Compound, Space group, Case, Functional, Result
CuNi₂Ru, "R3m, no. 160", "(112̄0) face, t_film = 5.1 Å", GAM, density of states within about 0.2 eV of the Fermi level 1.538 states/eV per atom; spin polarisation near the Fermi level -47.05 %; largest spin moment on one atom 1.562 μB
Ga₅Mn₆, "P6₃/mmc, no. 194", -, optPBE-vdW, density of states within about 0.4 eV of the Fermi level 0.879 states/eV per atom; spin polarisation near the Fermi level -19.00 %; largest spin moment on one atom 2.810 μB